Simulation summary

## CrFe3Zn2O8 in R-3m, #166
r²SCAN+U results
density: 5.33 g/cm³
energy above competing phases: 0 meV/atom

## GaAg2Mg in Fm-3m, #225
PBE results
net magnetic moment: 0.00 μB/atom

## TlGeI3 in Pnma, #62
r²SCAN+rVV10 results
density: 6.09 g/cm³
energy above competing phases: -3 meV/atom
cohesive energy: 2.64 eV/atom

## MnCoAc2O6 in C2/m, #12, element: Mn
PBEsol+U+V (U and V by linear response) results
largest moment of an atom by PBEsol+U+V: 2.95 μB